Simulation summary

We ran DFT (PBEsol) on TiO$_2$ (anatase, 16 f.u.) with Mg on 1 of the Ti sites and 2 H in interstitial positions (space group P1, fully optimized lattice, most stable atomic arrangement found, axes referred to ideal anatase with a ≤ b) (remark: the same calculation in PBEsol on the r2SCAN+rVV10 structure missed its lab check) and found that its ε$_∞$ along a is 6.47, its clamped-ion permittivity along the b axis is 6.49 and its cc component of the high-frequency dielectric tensor ε$_∞$ is 5.84.
When SrTiO$_3$ perovskite (1 Sc replacing Ti, 1 H interstitial, 4-f.u. cell) (most favorable arrangement found, cell and ions relaxed, space group P1, referred to pseudo-cubic axes a ≤ b ≤ c) is calculated with DFT (PBEsol) (remark: the same calculation in PBEsol on the r2SCAN+rVV10 structure missed its lab check), the ε$_∞$ along a is 5.63, the clamped-ion permittivity along the b axis is 5.17 and the cc component of the high-frequency dielectric tensor ε$_∞$ is 5.28.
When perovskite BaTiO3 with 4 Sn for Ti in 8 formula units (one quasi-random cell, stress-free, space group Cc, pseudocubic axes a ≤ b ≤ c) is calculated with PBEsol on r2SCAN+rVV10 geometries (remark: this method missed its lab check), the ε$_∞$ along a is 5.22, the clamped-ion permittivity along the b axis is 5.19 and the cc component of the high-frequency dielectric tensor ε$_∞$ is 5.19.
When anatase TiO2 ((001) film clamped to the lattice of CaRuO3, space group I41/amd, the ideal anatase cell's axes a ≤ b) is calculated with PBEsol on r2SCAN+rVV10 geometries (remark: this method missed its lab check), the ε$_∞$ along a is 6.89, the clamped-ion permittivity along the b axis is 6.89 and the cc component of the high-frequency dielectric tensor ε$_∞$ is 6.37.